DFT results

1. In4AlAsP4 (Cm), neutral Al-on-In antisite (site 3 of 4), 30-atom cell: LDA computed widest band gap in the vicinity of the Fermi level 0.332 eV, computed energy separation between the highest filled and lowest empty states 0.332 eV